compound & system & theory & remark & work function [eV] \\
\hline
MoSSe & free-standing 2D crystal & r2SCAN meta-GGA & doubtful & 5.22 \\
nickel oxide & free-standing 2D crystal, -1.5% biaxial strain in its plane & DFT-LDA & doubtful & 5.10 \\